Simulation summary

[r²SCAN] TmMnGe (space group Pnma): mean linear thermal expansion coefficient at 300 K within the full quasi-harmonic approximation (r2SCAN) = 12.6 ×10⁻⁶ K⁻¹, fraction of the positive contribution to thermal expansion canceled by modes with negative Grüneisen parameters at 300 K (r2SCAN) = 0.00 %
[r²SCAN] CaAl2Si6O16 (space group P1): mean linear thermal expansion coefficient at 300 K within the full quasi-harmonic approximation (r2SCAN) = 0.5 ×10⁻⁶ K⁻¹, fraction of the positive contribution to thermal expansion canceled by modes with negative Grüneisen parameters at 300 K (r2SCAN) = 84 %
[r2SCAN+rVV10] Sb4Te3 (space group R-3m): mean linear thermal expansion coefficient at 300 K within the full quasi-harmonic approximation (r2SCAN) = 19.3 ×10⁻⁶ K⁻¹, absolute ratio of negative- to positive-Grüneisen mode contributions to thermal expansion at 300 K, calculated with vdW-corrected r²SCAN = 0.00 %
[r²SCAN] LiEuSn (space group Pnma): mean linear thermal expansion coefficient at 300 K within the full quasi-harmonic approximation (r2SCAN) = 21.3 ×10⁻⁶ K⁻¹, fraction of the positive contribution to thermal expansion canceled by modes with negative Grüneisen parameters at 300 K (r2SCAN) = 0.00 %, tensile modulus × squared mean CLTE (300 K, r2SCAN) = 21.2 J/(m³ K²)
[r2SCAN+rVV10] SbTe (space group P-3m1): mean linear thermal expansion coefficient at 300 K within the full quasi-harmonic approximation (r2SCAN) = 18.5 ×10⁻⁶ K⁻¹, absolute ratio of negative- to positive-Grüneisen mode contributions to thermal expansion at 300 K, calculated with vdW-corrected r²SCAN = 0.00 %
[r2SCAN+rVV10] BaDyCuTe3 (space group Cmcm): mean linear thermal expansion coefficient at 300 K within the full quasi-harmonic approximation (r2SCAN) = 16.2 ×10⁻⁶ K⁻¹, fraction of the positive contribution to thermal expansion canceled by modes with negative Grüneisen parameters at 300 K (r2SCAN) = 0.00 %, adiabatic compression heating coefficient at 300 K calculated with r²SCAN including dispersion = 10.15 K/GPa
[r²SCAN] rock-salt hafnium mononitride: mean linear thermal expansion coefficient at 300 K within the full quasi-harmonic approximation (r2SCAN) = 7.1 ×10⁻⁶ K⁻¹, fraction of the positive contribution to thermal expansion canceled by modes with negative Grüneisen parameters at 300 K (r2SCAN) = 0.00 %; vs experiment: linear thermal expansion coefficient = 6.9 10⁻⁶/K (cubic B1, 273 to 1273 K)
[r²SCAN] LaCoNiAs2 (space group I-4m2): mean linear thermal expansion coefficient at 300 K within the full quasi-harmonic approximation (r2SCAN) = 11.9 ×10⁻⁶ K⁻¹, fraction of the positive contribution to thermal expansion canceled by modes with negative Grüneisen parameters at 300 K (r2SCAN) = 0.00 %, per-kelvin thermal expansion mismatch stress on a silicon wafer (using the r2SCAN expansivity) = 1.59 MPa/K